DFT results

Q: What does DFT (PBEsol) give for TiTa (space group Cmmm) (biaxially strained by +1% in the (001) plane)?
A: The DOS within ~0.2 eV of EF is 1.741 states/eV per atom, the Fermi-surface average of vF is 3.614 10⁵ m/s, the E(ε) − E(0) is 2.140 meV per atom and the half-trace of the in-plane stress tensor (compression negative) is 1.849 GPa.

Q: What does DFT (PBE) give for A-site-ordered perovskite BaLaCo2O6?
A: The DOS within ~0.2 eV of EF is 0.823 states/eV per atom, the spin polarization near EF is -75.71 % and the maximum spin magnetic moment on a single atom is 1.713 Bohr magnetons.

Task: estimate the DFT (PBEsol) result for IrNiGeSi (space group Pmc21) (ε_[001] = +1.2%, uniaxial).
Answer: DOS within ~0.2 eV of EF 0.343 states/eV per atom and stress along the uniaxial loading direction (positive for tension) 2.201 GPa

Task: estimate the r2SCAN meta-GGA result for CuCd (space group Pm-3m) (biaxially strained by +0.5% in the (001) plane).
Answer: DOS within ~0.2 eV of EF 0.249 states/eV per atom, Fermi-surface average of vF 14.53 10⁵ m/s, E(ε) − E(0) 0.403 meV per atom and half-trace of the in-plane stress tensor (compression negative) 0.626 GPa

Q: What does r2SCAN meta-GGA give for SnIn2Te4 (space group I-4m2)?
A: The DOS within ~0.2 eV of EF is 0.384 states/eV per atom.

Q: What does DFT (PBEsol) give for CoPt2NiAl4 (space group Amm2)?
A: The DOS within ~0.2 eV of EF is 0.450 states/eV per atom, the G_Hill is 35.97 GPa and the Young's modulus E in the Hill approximation is 101.2 GPa.

Task: estimate the PW91 result for Ni3Ta (space group I4/mmm) (with the lattice vectors of Ni3Fe).
Answer: DOS within ~0.2 eV of EF 0.336 states/eV per atom, Fermi-surface average of vF 4.819 10⁵ m/s and maximum spin magnetic moment on a single atom 0.000 Bohr magnetons

Task: estimate the DFT (PBEsol) result for TiTaGe2 (space group Pmm2) (with the lattice vectors of TiTaSi2).
Answer: DOS within ~0.2 eV of EF 0.521 states/eV per atom and Fermi-surface average of vF 5.351 10⁵ m/s